1. Co2NiSi6 [Fmmm]: LDA average DOS within approximately ±0.4 eV of the Fermi level 0.265 states/eV per atom
2. KNaTa2S6 [P4/mmm], at 4 GPa: LDA (remark: doubtful) average DOS within approximately ±0.2 eV of the Fermi level 0.302 states/eV per atom
3. Li₈SnO₆ [No. 148]: PBE calculated smallest direct gap 4.154 eV
4. TaMnMoP₃ [No. 146], same cell size and shape as TaWMoP₃: PBE net magnetization 0.36 μB per atom
5. Ge₂SbInTe₅ [No. 156], (0001) in-plane biaxial strain of +1.2%: rVV10 V/N 31.5 Å^3/atom
6. MgTe [P63mc], +3% uniaxial strain along [11-20], other dimensions held: PBE calculated band gap 2.30 eV; vs measured: unstrained MgTe (phase not stated): band gap 3.49 eV
7. BAsO₄ [No. 4], external pressure of 15 GPa: PBEsol calculated smallest direct gap 4.242 eV
8. YNbO₄ [No. 13], relaxed from the Pc structure: LAK (remark: doubtful: it includes the strain energy of another functional's geometry) formation enthalpy -3.46 eV/atom